Simulation summary

Compound; System; Functional; Remark; Result
amorphous SiO2 with 4.1 OH per nm²; "reaction O-H* + O-VO(OiPr)2* → (O)2VO(OiPr)* + iPrOH (later ligand exchange; following O-H* + VO(OiPr)3 → O-VO(OiPr)2* + iPrOH; the grafted V is bonded to one O of the surface), 1.45 nm² cell"; r²SCAN+rVV10; "this method missed its lab check on barriers; one patch of a glass that a learned potential made"; "activation barrier 0.66 eV; reverse barrier (from the adsorbed products) 0.21 eV; overall barrier (largest rise from any state to a later one, desorption included) 1.17 eV"
clean silicon (111) surface with a 2×2 array of adatoms; "reaction In(CH3)3(g) → In(CH3)2* + CH3* (dissociative adsorption; In(CH3)2 goes to the Si rest atom and CH3 to the Si adatom) at an adatom and the nearest rest atom (bare Si and bare Si), in-plane supercell area 1.54 nm²"; rev-vdW-DF2//r²SCAN+rVV10; r2SCAN+rVV10 missed its lab check on barriers; "activation barrier (from the adsorbed state) 0.06 eV; transition-state energy (relative to the separated reactants) -0.99 eV; reverse barrier 1.59 eV"
Cl-covered Ge(001)-2×1; "reaction AsH3(g) + Cl* → AsH2* + HCl(g) (exchange with a surface group; the two bonds swap partners) at a surface Ge atom, in-plane supercell area 2.56 nm²"; HSE06-D3(BJ)//r²SCAN+rVV10; "not checked against measurements; a higher saddle may lie on the way; the saddle covers only a later part of the step"; "activation barrier (from the adsorbed state) 0.54 eV; transition-state energy (relative to the separated reactants) 0.34 eV; overall barrier (largest rise from any state to a later one, desorption included) 0.54 eV"
β-Si3N4(0001) with 6.0 NH2 and 6.0 NH per nm²; "reaction N-Si(SiCl3)Cl2* + NH2 → N-Si(SiCl3)Cl(NH2)* + Cl (ligand's substitution by a radical; following N-H* + Si2Cl6 → N-Si(SiCl3)Cl2* + HCl; the grafted Si is bonded to one NH of the surface; SiCl3 = trichlorosilyl), 1.50 nm² cell"; HSE06-D3(BJ)//r²SCAN+rVV10 with a ωB97M-V cluster correction; "not checked against measurements; a barrierless path may exist"; "activation barrier (from the start of the path) 0.47 eV; transition-state energy (relative to the separated reactants) 0.25 eV"